amorphous indium gallium zinc oxide with an atomic ratio of In:Ga:Zn = 5:1:3, In atom (neighbours O at 2.00, 2.11, 2.13, 2.22 and 2.46 Å; nearest metal Ga at 2.89 Å; 2.68 Å from the defect) at an O vacancy (charge +2; the missing O was bonded to 2 In and 1 Zn; nearest metals Zn at 2.2 Å, In at 2.3 Å, In at 2.7 Å, Zn at 3.2 Å and In at 3.3 Å) by r²SCAN (remark: such values missed their lab check, which had only other elements; a learned potential made the glass) => quadrupole coupling C_Q of ¹¹⁵In -371 MHz, field-gradient asymmetry η 0.46
amorphous indium gallium zinc oxide with an atomic ratio of In:Ga:Zn = 4:1:1, In atom (bonded to 7 O at 2.17 to 2.63 Å), pristine, quenched model 4 by r²SCAN (remark: such values missed their lab check, which had only other elements; a learned potential made the glass; the sign means little, as η is near 1) => quadrupole coupling C_Q of ¹¹⁵In 157 MHz, field-gradient asymmetry η 0.98
amorphous indium gallium zinc oxide with an atomic ratio of In:Ga:Zn = 3:1:2, In atom (neighbours O at 2.04, 2.15, 2.16 and 2.29 Å; H at 1.85 Å; nearest metal In at 3.22 Å; 1.85 Å from the defect) at an O vacancy holding one H (charge +1; as H on metal; the missing O was bonded to 2 In, 1 Ga and 1 Zn; nearest metals In at 2.0 Å, In at 2.2 Å, Ga at 2.3 Å, Zn at 2.9 Å and Ga at 3.3 Å) by r²SCAN (remark: such values missed their lab check, which had only other elements; a learned potential made the glass) => quadrupole coupling C_Q of ¹¹⁵In 166 MHz, field-gradient asymmetry η 0.38
amorphous indium gallium zinc oxide with an atomic ratio of In:Ga:Zn = 3:2:1, In atom (bonded to 5 O at 2.03 to 2.34 Å), pristine, quenched model 1 by LAK on r²SCAN geometries (remark: such values missed their lab check, which had only other elements; a learned potential made the glass) => quadrupole coupling C_Q of ¹¹⁵In 177 MHz
amorphous In-Ga oxide (In:Ga = 3:1), In atom (bonded to 5 O; 3.82 Å from the defect) at interstitial H (charge -1; as H on metal; nearest metals Ga at 1.7 Å, In at 1.7 Å, Ga at 2.6 Å, In at 2.9 Å and In at 3.4 Å) by r²SCAN (remark: such values missed their lab check, which had only other elements; a learned potential made the glass; usually not the lowest form at this charge; includes a lasting rearrangement of the glass) => quadrupole coupling C_Q of ¹¹⁵In 326 MHz, field-gradient asymmetry η 0.13
amorphous In2O3, In atom (neighbours O at 2.12, 2.15, 2.18, 2.21 and 2.26 Å; H at 1.91 Å; nearest metal In at 3.23 Å; 1.91 Å from the defect) at an O vacancy holding one H (charge +1; as H on metal; the missing O was bonded to 4 In; nearest metals In at 1.9 Å, In at 2.2 Å, In at 2.3 Å, In at 2.5 Å and In at 3.7 Å) by LAK on r²SCAN geometries (remark: such values missed their lab check, which had only other elements; a learned potential made the glass) => quadrupole coupling C_Q of ¹¹⁵In 100 MHz, field-gradient asymmetry η 0.15
melt-quenched amorphous InGaZnO4 (quench rate 270 K/ps), In atom (bonded to 5 O; to 6 O without the defect; 3.95 Å from the defect) at an O vacancy holding two H (charge +2; as one H on metal and a hydroxyl; the missing O was bonded to 1 In, 1 Ga and 2 Zn; nearest metals Ga at 1.8 Å, Zn at 2.1 Å, In at 2.3 Å, Zn at 2.5 Å and Zn at 3.3 Å) by r²SCAN (remark: such values missed their lab check, which had only other elements; a learned potential made the glass) => quadrupole coupling C_Q of ¹¹⁵In -314 MHz, field-gradient asymmetry η 0.49
amorphous In-Ga-Zn oxide (In:Ga:Zn = 1:3:2), In atom (bonded to 6 O at 2.05 to 2.39 Å), defect-free, quenched sample 7 by HSE06 on r²SCAN geometries (remark: such values missed their lab check, which had only other elements; a learned potential made the glass) => quadrupole coupling C_Q of ¹¹⁵In 259 MHz
amorphous In-Ga-Zn oxide (In:Ga:Zn = 10:1:1), In atom (bonded to 4 O and 1 H; to 5 O without the defect; 1.93 Å from the defect) at an O vacancy holding one H (charge +1; as H on metal; the missing O was bonded to 3 In; nearest metals In at 1.9 Å, In at 2.2 Å, In at 2.8 Å, In at 3.3 Å and In at 3.6 Å) by HSE06 on r²SCAN geometries (remark: such values missed their lab check, which had only other elements; a learned potential made the glass) => quadrupole coupling C_Q of ¹¹⁵In 294 MHz
non-crystalline In-Zn oxide of metal composition In:Zn = 1:1, In atom (bonded to 6 O; 3.89 Å from the defect) at interstitial H (charge -1; as H on metal; nearest metals In at 1.7 Å, In at 1.9 Å, In at 2.7 Å, In at 2.8 Å and In at 3.4 Å) by r²SCAN (remark: such values missed their lab check, which had only other elements; a learned potential made the glass; usually not the lowest form at this charge; the sign means little, as η is near 1) => quadrupole coupling C_Q of ¹¹⁵In 258 MHz, field-gradient asymmetry η 0.95
non-crystalline In-Ga oxide of metal composition In:Ga = 1:1, In atom (bonded to 7 O; to 6 O without the defect; 2.53 Å from the defect) at interstitial H (charge -1; as a hydroxyl; nearest metals Ga at 2.5 Å, Ga at 2.5 Å, Ga at 2.5 Å, In at 2.5 Å and Ga at 3.1 Å) by LAK on r²SCAN geometries (remark: such values missed their lab check, which had only other elements; a learned potential made the glass; metals trap two of the electrons, and in HSE06 such forms are almost never as stable as charge +1; includes a lasting rearrangement of the glass) => quadrupole coupling C_Q of ¹¹⁵In 316 MHz
amorphous indium gallium zinc oxide with an atomic ratio of In:Ga:Zn = 2:2:1, In atom (bonded to 6 O at 2.07 to 2.44 Å), pristine, quenched model 2 by HSE06 on r²SCAN geometries (remark: such values missed their lab check, which had only other elements; a learned potential made the glass) => quadrupole coupling C_Q of ¹¹⁵In 237 MHz
amorphous In-Ga-Zn oxide (In:Ga:Zn = 3:1:1), In atom (bonded to 5 O; 3.76 Å from the defect) at interstitial H (charge -1; as a hydroxyl; nearest metals In at 2.7 Å, In at 2.7 Å, In at 2.9 Å, In at 3.0 Å and Ga at 3.0 Å) by HSE06 on r²SCAN geometries (remark: such values missed their lab check, which had only other elements; a learned potential made the glass; metals trap two of the electrons, and in HSE06 such forms are almost never as stable as charge +1) => quadrupole coupling C_Q of ¹¹⁵In -87 MHz
amorphous indium gallium zinc oxide with an atomic ratio of In:Ga:Zn = 2:1:2, In atom (bonded to 4 O; 3.46 Å from the defect) at an O vacancy holding one H (charge +1; as H on metal; the missing O was bonded to 1 In, 1 Ga and 1 Zn; nearest metals Ga at 1.8 Å, Zn at 1.9 Å, In at 2.2 Å, In at 3.5 Å and Ga at 3.5 Å) by r²SCAN (remark: such values missed their lab check, which had only other elements; a learned potential made the glass) => quadrupole coupling C_Q of ¹¹⁵In 322 MHz, field-gradient asymmetry η 0.09
non-crystalline In-Ga oxide of metal composition In:Ga = 1:2, In atom (bonded to 5 O and 1 H; to 6 O without the defect; 2.08 Å from the defect) at an O vacancy holding two H (charge +2; as one H on metal and a hydroxyl; the missing O was bonded to 1 In and 2 Ga; nearest metals Ga at 1.8 Å, In at 2.1 Å, Ga at 2.2 Å, In at 3.3 Å and Ga at 3.6 Å) by LAK on r²SCAN geometries (remark: such values missed their lab check, which had only other elements; a learned potential made the glass; the structure isn't a minimum in HSE06) => quadrupole coupling C_Q of ¹¹⁵In 374 MHz
amorphous In-Ga-Zn oxide (In:Ga:Zn = 4:2:3), In atom (bonded to 6 O; 3.64 Å from the defect) at interstitial H (charge -1; as H on metal; nearest metals In at 1.8 Å, In at 2.0 Å, Ga at 2.8 Å, Zn at 3.3 Å and Zn at 3.4 Å) by r²SCAN (remark: such values missed their lab check, which had only other elements; a learned potential made the glass; usually not the lowest form at this charge; includes a lasting rearrangement of the glass; the sign means little, as η is near 1) => quadrupole coupling C_Q of ¹¹⁵In 135 MHz, field-gradient asymmetry η 0.96
amorphous In-Ga-Zn oxide (In:Ga:Zn = 2:1:1), In atom (bonded to 6 O at 2.09 to 2.27 Å), defect-free, quenched sample 7 by r²SCAN with semicore states (remark: such values missed their lab check, which had only other elements; a learned potential made the glass) => quadrupole coupling C_Q of ¹¹⁵In -122 MHz
amorphous In-Ga-Zn oxide (In:Ga:Zn = 1:3:6), In atom (bonded to 6 O; to 5 O without the defect; 2.80 Å from the defect) at interstitial H (charge -1; as a hydroxyl; nearest metals Zn at 2.4 Å, Zn at 2.7 Å, In at 2.7 Å, In at 2.7 Å and In at 2.8 Å) by LAK on r²SCAN geometries (remark: such values missed their lab check, which had only other elements; a learned potential made the glass; metals trap two of the electrons, and in HSE06 such forms are almost never as stable as charge +1; includes a lasting rearrangement of the glass) => quadrupole coupling C_Q of ¹¹⁵In -149 MHz
amorphous indium gallium zinc oxide with an atomic ratio of In:Ga:Zn = 5:1:6, In atom (bonded to 4 O; 3.86 Å from the defect) at an O vacancy (charge 0; the missing O was bonded to 1 In, 1 Ga and 1 Zn; nearest metals Ga at 1.5 Å, Zn at 1.7 Å, In at 2.4 Å, Zn at 3.2 Å and In at 3.7 Å) by HSE06 on r²SCAN geometries (remark: such values missed their lab check, which had only other elements; a learned potential made the glass) => quadrupole coupling C_Q of ¹¹⁵In 306 MHz
non-crystalline In-Zn oxide of metal composition In:Zn = 1:2, In atom (bonded to 6 O; 3.65 Å from the defect) at interstitial H (charge -1; as H on metal; nearest metals In at 1.9 Å, In at 1.9 Å, In at 3.1 Å, Zn at 3.1 Å and Zn at 3.2 Å) by LAK on r²SCAN geometries (remark: such values missed their lab check, which had only other elements; a learned potential made the glass; usually not the lowest form at this charge; the sign means little, as η is near 1) => quadrupole coupling C_Q of ¹¹⁵In 104 MHz
amorphous In-Ga-Zn oxide (In:Ga:Zn = 1:2:1), In atom (with a share of the trapped electrons; neighbours O at 2.10, 2.30, 2.37 and 2.59 Å; nearest metal In at 2.76 Å; 1.81 Å from the defect) at an O vacancy (charge 0; the missing O was bonded to 3 In; nearest metals In at 1.8 Å, In at 2.0 Å, In at 2.6 Å, Ga at 3.4 Å and Ga at 4.0 Å) by r²SCAN (remark: such values missed their lab check, which had only other elements; a learned potential made the glass; includes a lasting rearrangement of the glass) => quadrupole coupling C_Q of ¹¹⁵In -362 MHz, field-gradient asymmetry η 0.51
amorphous indium gallium zinc oxide with an atomic ratio of In:Ga:Zn = 2:1:3, In atom (bonded to 6 O at 2.08 to 2.43 Å), pristine, quenched model 1 by r²SCAN (remark: such values missed their lab check, which had only other elements; a learned potential made the glass) => quadrupole coupling C_Q of ¹¹⁵In -214 MHz, field-gradient asymmetry η 0.77
non-crystalline In-Zn oxide of metal composition In:Zn = 1:3, In atom (bonded to 5 O; to 6 O without the defect; 2.17 Å from the defect) at an O vacancy (charge +2; the missing O was bonded to 3 In and 1 Zn; nearest metals In at 2.0 Å, In at 2.2 Å, In at 2.6 Å, Zn at 2.8 Å and Zn at 2.9 Å) by HSE06 on r²SCAN geometries (remark: such values missed their lab check, which had only other elements; a learned potential made the glass; includes a lasting rearrangement of the glass) => quadrupole coupling C_Q of ¹¹⁵In 161 MHz